formula; space group; functional; p-type Fermi-level pinning energy above the valence-band maximum [eV]; n-type doping limit (E_CBM − E_F) [eV]
Cu2InGaS4; I-4; the study of doping limits (r2SCAN, against HSE06's band edges); -0.18; 0.20